Crystal; Symmetry; System; Functional; Computed energy gap [eV]
NpCl₄ (neptunium(IV) chloride); I4₁/amd; (110) facet, 14.5 Å film; r2SCAN meta-GGA; 0.4
NiAs-type titanium(II) selenide(112̄0); -; 10.1 Å film; v2-sregTM; 0.0